hydrogen migrating in charge state +1 along Si⁰-Si²⁺-O (entry 20, with 2.36 Å Si-Si bond and 142° Si-O-Si angle) at the model B interface between (001) silicon and SiO₂ / HSE06 (VASP, on relaxed structures, arrangements: 3) / formation energy relative to the atom in crystalline Si and a host with the same charge: -1.43 eV
Li migration in the +1 charge state along the O–Si⁴⁺–O path at a thick Si(001)/SiO₂ interface (model D, around site 21, Si–O–Si angles 135° and 130°) / HSE06 / formation energy relative to the atom in crystalline Si and a host with the same charge: -2.84 eV / energy change in the hop: 0.08 eV / migration barrier: 0.6 eV
Ga migration along the Si⁰-Si³⁺-O path at the Si(110)/SiO₂ interface (model E, entry 2, Si-Si bond length 2.30 Å, Si-O-Si angle 121°) in the +1 charge state / HSE06 (VASP, on a learned potential's structure, repeats: 2x2x1, spin orbit: False) / formation energy relative to the atom in crystalline Si and a host with the same charge: -0.8 eV
B hopping along O-Si⁴⁺-O at a thick rough Si(001)/SiO2 interface, model C (around 34: Si-O-Si 150° and 149°) with charge +1 / HSE06 / formation energy relative to the atom in crystalline Si and a host with the same charge: 2.35 eV / energy change in the hop: -1.63 eV / migration barrier: 1.77 eV
Al hopping along Si²⁺-CH2(for O)-Si²⁺ at a thick Si(001)/SiO2 interface, model F (across 12: Si-O-Si 141°) at -0.1% strain with charge +1 / HSE06 / formation energy relative to the atom in crystalline Si and a host with the same charge: 2.02 eV
P moving along the O-Si⁴⁺-O linkage at the (111) Si/SiO₂ boundary strained by +3.7% (structure E, system charge +1, around site 34, 155° and 145° Si-O-Si bridges) / HSE06 / formation energy relative to the atom in crystalline Si and a host with the same charge: 1.94 eV / energy change in the hop: -0.730 eV / migration barrier: 1.58 eV
F migration in charge state -1 along Si³⁺-O-Si⁴⁺ at the Si(111)/SiO₂ interface under -2.4% strain (model A, across site 22, Si-O-Si angle 141°) / HSE06 / formation energy relative to the atom in crystalline Si and a host with the same charge: -3.04 eV / energy change in the hop: 0.790 eV / migration barrier: 2.66 eV